First-principles data

(101) cleavage of ZrAl3 (I4/mmm) (D0_23, cut across a 0.49 Å interplanar spacing, symmetric Al termination) was studied in r²SCAN, where its unrelaxed E_sep (opening δ = 0.15 Å) equals 0.092 J m-2, its unrelaxed E_sep (opening δ = 0.3 Å) equals 0.323 J m-2, its unrelaxed E_sep (opening δ = 0.45 Å) equals 0.641 J m-2, its unrelaxed E_sep (opening δ = 0.6 Å) equals 1.005 J m-2, its unrelaxed E_sep (opening δ = 0.67 Å) equals 1.181 J m-2 and its unrelaxed E_sep (opening δ = 0.8 Å) equals 1.505 J m-2.
Cleavage through a sheet of Ga on Mo sites in the (100) plane of Mo (Im-3m) (2.52 Ga per nm² or 1 per 4 primitive cells of the plane, neutral cell, cut between atomic planes 1.58 Å apart) was studied in r²SCAN (remark: r2SCAN probably overstates the clean faces' magnetism), where its energy per unit area to pull the two halves far apart without relaxation equals 6.739 J m-2.